Calculated properties

Within r2SCAN+D4, monoclinic TiTaSe4 [P2/m] is found to have a resistivity times electron mean free path along the axis where the product is largest of 208.3 10⁻¹⁶ Ω m² and an average in-plane plasma frequency of 4.11 eV.